Calculated properties

[HSE] Nb3Te4 (P63/m, #176), Bi at the Nb position, 1 in every 12 substituted: substitution energy = 2.8 eV
[BEEF-vdW] Al2CuPt3 (P4/mmm, #123), Zn at the Cu position, 1 in every 4 substituted (remark: doubtful: it includes the strain energy of another functional's geometry): substitution energy = -0.5 eV